Calculations on CaMgPd₂ (space group Fm3̄m) with r²SCAN yield a volumetric mass density of 6.18 g cm⁻³, an energy relative to competing phases of 73 meV atom⁻¹, a cohesive energy of 3.62 eV per atom and a total density of states (TDOS) at EF of 0.37 per eV per atom. With r2SCAN+rVV10, we obtain for K₄Ti₃O₆F₄ (space group Fmm2) a volumetric mass density of 3.47 g cm⁻³ and a cohesive energy of 5.40 eV per atom. With r²SCAN, we obtain for LiNi₂Al₅ (space group I4/mmm) a volumetric mass density of 3.87 g cm⁻³, a cohesive energy of 3.95 eV per atom and a total density of states (TDOS) at EF of 0.409 per eV per atom. Calculations on Ba2In13BiTe2 (space group Cmcm) with r2SCAN+rVV10 yield a volumetric mass density of 6.78 g cm⁻³, a cohesive energy of 3.01 eV per atom and a total density of states (TDOS) at EF of 0.34 per eV per atom. With r2SCAN+rVV10, we obtain for Sr₂FeH₆ (space group Fm3̄m) a volumetric mass density of 3.94 g cm⁻³, an energy relative to competing phases of -141 meV atom⁻¹ and a cohesive energy of 3.14 eV per atom. Calculations on NbSe₂Cl₂ (space group P1̄) with r2SCAN+rVV10 yield a volumetric mass density of 4.49 g cm⁻³, an energy relative to competing phases of -9 meV atom⁻¹ and a cohesive energy of 4.13 eV per atom. With r2SCAN+rVV10, we obtain for KUO₃F (space group I4mm) a volumetric mass density of 4.80 g cm⁻³, an energy relative to competing phases of 129 meV atom⁻¹ and a cohesive energy of 5.82 eV per atom. With r²SCAN, we obtain for ScZrTiAl₃ (space group R3̄m) a volumetric mass density of 3.94 g cm⁻³, a cohesive energy of 4.68 eV per atom and a total density of states (TDOS) at EF of 0.541 per eV per atom.